Simulation summary

formula & space group & expt. & method & formation enthalpy [eV atom⁻¹] \\
\hline
LiCr3Zn2O8 & R-3m & - & PBE+U & -2.09 \\
rhombohedral Al$_{7}$PAs$_{6}$ & R3, no. 146 & - & r2SCAN & -0.65 \\
A15 Ti$_{3}$Ir & Pm-3n, no. 223 & - & PET-OMat-S (machine-learned potential) & -0.61 \\
trigonal W$_{2}$Ta$_{2}$Se$_{7}$Te & P3m1, no. 156 & - & rev-vdW-DF2 & -0.60 \\
Heusler LiIrGa$_{2}$ & - & - & PBE & -0.48 \\
cubic Mo$_{3}$Ni$_{2}$Si & Fd-3m, no. 227 & - & PBE & -0.24 \\
rock salt scandium arsenide & Fm-3m, no. 225 & formation enthalpy -272.7 kJ/mol, or -1.413 eV/atom (NaCl type, 298 K) & MACE-MPA-0 (machine-learned potential) & -1.37 \\
triclinic CrPt$_{2}$CoO$_{4}$ & P-1, no. 2 & - & PBEsol & -1.13 \\